crystal, space group, case, functional, remark, result, lab value
Zn₁₇Ce₂, R3̄m, -, MS-B86bl, -, mean density of states in a window of roughly ±0.4 eV centred on EF 0.669 states/eV per atom; spin polarization near EF 57.90 %; maximum atom-resolved spin moment 0.710 μB, -
CdCu₂GeSe₂Te₂, Fmm2, uniaxial strain ε = -0.8% along [100], PET-OMat-S (machine-learned potential), -, V/N 26.5 Å^3/atom, -
Al₅Ga₃As₃Sb₅, R3m, -, DFT-r2SCAN, -, enthalpy of formation -0.33 eV per atom, -
ZrAu5Ag2, I4/mmm, -, LAK, -, mean density of states in a window of roughly ±0.2 eV centred on EF 0.332 states/eV per atom, -
TaFePb₂O₆, Pmm2, -, LDA+U, not the ground state, theoretical band gap 0.87 eV, -
Ga₄SbBi₃, R3m, under +1.12% shear between [11̄00] and [0001], DFT-r2SCAN, doubtful: the differences between the cells may be largely numerical noise or rounding, minimum first-shell coordination distance d_min of Ga 2.664 Å; longest center-to-vertex distance in the Ga coordination polyhedron 2.751 Å, -
Mo₄Te₅S₃, Cm, -, DD-r2SCANH, -, theoretical band gap 0.98 eV, -
Na2ThAs2, P-3m1, -, DFT-HSE06, -, enthalpy of formation -1.00 eV per atom, -
YSb, P4/mmm, -, DFT-PBEsol, doubtful, enthalpy of formation -0.88 eV per atom, "YSb (NaCl type, Fm-3m): formation enthalpy = -50 kcal/mol, or -1.08 eV/atom"
NiLa₄O₈, Cmmm, -, evGW0@r2SCAN, -, theoretical minimum direct band gap 2.771 eV, -
NiCuCoTi, F4̄3m, -, DFT-HSE06, "doubtful: a missing or small moment may come from starting with too little spin, or none", mean density of states in a window of roughly ±0.2 eV centred on EF 0.608 states/eV per atom; ⟨vF⟩ 2.614 10⁵ m/s, -
Sb₂Se₂Te, R3̄m, uniaxial strain ε = +1% along [0001], r2SCAN+D4, -, E(ε) − E(0) 0.203 meV atom⁻¹; uniaxial stress (tension positive) 0.259 GPa, -
Nb₂NiLaO₇Br, P4/mmm, -, DFT-PBEsol, -, enthalpy of formation -2.53 eV per atom, -
Zr₆Hf₂ON, P4/mmm, "P4/mmm-ordered, unlike-pair fraction 33%", SevenNet-l3i5 (machine-learned potential), -, V/N 19.3 Å^3/atom, -
SnSe₂, R3̄m, uniaxial strain ε = +2% along [112̄0], r2SCAN+D3(BJ), -, E(ε) − E(0) 3.075 meV atom⁻¹; uniaxial stress (tension positive) 1.829 GPa, -
Mo₃S₃SeTe₂, Cm, -, HSE06+D3(BJ), -, theoretical band gap 1.18 eV, -